{"formula": "MnTe", "sg": "F-43m, #216", "xc": "optB88-vdW", "remark": "not the ground state", "density of states within about 0.2 eV of the Fermi level [states/eV per atom]": 0.658, "mean Fermi velocity [10⁵ m/s]": 1.700, "spin polarisation near the Fermi level [%]": -62.90, "largest spin moment on one atom [μB]": 4.277, "measured": "MnTe (NiAs type, P63/mmc): ordered moment = 5 μB (for Mn)"}
{"formula": "LaPd₂Cd", "sg": "R-3m, #166", "xc": "optB86b-vdW", "volume [Å³ per atom]": 21.7}
{"formula": "NbP₂", "sg": "Immm, #71", "xc": "HSEsol", "volume [Å³ per atom]": 15.7}
{"formula": "CdIn₄Sb₄S", "sg": "R3m, #160", "xc": "r2SCAN+D3(BJ)+SOC", "volume [Å³ per atom]": 32.8}
{"formula": "D022 VNi₃", "sg": "I4/mmm, #139", "xc": "rev-vdW-DF2", "density of states within about 0.2 eV of the Fermi level [states/eV per atom]": 0.682, "mean Fermi velocity [10⁵ m/s]": 2.696}
{"formula": "RbSnGaF₆", "sg": "P1, #1", "xc": "PET-MAD-S 1.6 (machine-learned potential)", "remark": "doubtful; without LO-TO splitting", "highest zone-center phonon [cm⁻¹]": 567}
{"formula": "In₂GaAlP₄", "sg": "Pm, #6", "case": "-3% uniaxial strain along [010]", "xc": "LDA", "energy relative to the unstrained cell [meV/atom]": 7.211, "uniaxial stress, positive in tension [GPa]": -3.489}
{"formula": "Ru2Pd4NiPtGe4", "sg": "I-42m", "xc": "PBEsol", "volume [Å³ per atom]": 14.8}
{"formula": "Pt2B", "sg": "P63/mmc", "case": "+3.38% shear strain between [0001] and [11-20]", "xc": "HSE06", "computed band gap [eV]": 0.00}
{"formula": "LaY₃Pd₄O₁₀", "sg": "Pm, #6", "case": "+2.4% biaxial strain in the (001) plane, other dimensions held", "xc": "r2SCAN", "lowest optical phonon at the zone centre (negative if imaginary) [cm⁻¹]": 82.31, "mean electronic relative permittivity": 6.603, "long-wavelength refractive index (mean over directions)": 2.570}
{"formula": "MgZrN₂", "sg": "I4₁/amd, #141", "case": "-3% biaxial strain in the (001) plane", "xc": "r2SCAN", "lattice constant a [Å]": 4.323, "lattice constant c [Å]": 9.492, "density [g/cm³]": 5.375, "mean distance to the nearest neighbour [Å]": 2.165, "shortest distance from N to its first shell of neighbours [Å]": 2.165, "longest distance from N to its first shell of neighbours [Å]": 2.503}
{"formula": "Nb₃C", "sg": "Immm, #71", "xc": "LDA", "computed band gap [eV]": 0.00}
{"formula": "InAlPSb", "sg": "Pmc2₁, #26", "xc": "optB88-vdW", "volume [Å³ per atom]": 27.7}
{"formula": "Rb₂TeO₃", "sg": "P321, #150", "case": "-1.5% biaxial strain in the (0001) plane", "xc": "r2SCAN-L", "computed band gap [eV]": 3.54}
{"formula": "Cd₄S₂SeTe", "sg": "R3m, #160", "case": "+1.5% uniaxial strain along [1-100]", "xc": "PBEsol", "energy relative to the unstrained cell [meV/atom]": 0.837, "uniaxial stress, positive in tension [GPa]": 0.667}
{"formula": "YCuTl₅", "sg": "P4/mmm, #123", "xc": "PBEsol", "bulk modulus [GPa]": 56}
{"formula": "LiSeAsS", "sg": "Pm, #6", "xc": "PET-OMAD-S (machine-learned potential)", "lowest optical phonon at the zone centre (negative if imaginary) [cm⁻¹]": 98.91}
{"formula": "CaMn₂O₈", "sg": "P-3m1, #164", "xc": "optB86b-vdW+U", "computed smallest direct gap [eV]": 1.640}
{"formula": "Mg2BN2Cl", "sg": "C2/c", "case": "on the lattice of Mg2BN2Br", "xc": "B3LYP", "computed band gap [eV]": 4.93}
{"formula": "SrPdH₄", "sg": "Immm, #71", "xc": "PET-OMAD-S (machine-learned potential)", "lowest optical phonon at the zone centre (negative if imaginary) [cm⁻¹]": 118.0}
{"formula": "PbBrI", "sg": "R-3m, #166", "case": "+2% biaxial strain in the (0001) plane", "xc": "HSE06+D3", "strain normal to the (0001) plane [%]": -2.236}
{"formula": "Heusler Fe₂GaV", "case": "-1.5% biaxial strain in the (001) plane", "xc": "r2SCAN", "lowest optical phonon at the zone centre (negative if imaginary) [cm⁻¹]": 227.8}
{"formula": "MoP", "sg": "Cmcm, #63", "xc": "AM05", "density of states within about 0.2 eV of the Fermi level [states/eV per atom]": 0.590, "mean Fermi velocity [10⁵ m/s]": 5.078}
{"formula": "ZnAlB₄", "sg": "P6/mmm, #191", "case": "on the lattice of MgAlB4", "xc": "TM", "density of states within about 0.2 eV of the Fermi level [states/eV per atom]": 0.137}